Computed values

amorphous HfOF2, top Hf atom (originally bonded to 6 F) carrying 2 NMe2 (the surface has 2 F fewer), 1.39 nm^2 surface supercell by r2SCAN+rVV10 (remark: one site of one small amorphous model) -> q_Bader(Hf) 2.73 e, Σq_Bader over the ligands -1.07 e, Δz of the Hf atom (positive outward) -0.09 Å, shortest bond distance from the Hf atom to the surface 2.04 Å, number of bonds still linking the Hf atom to the surface 4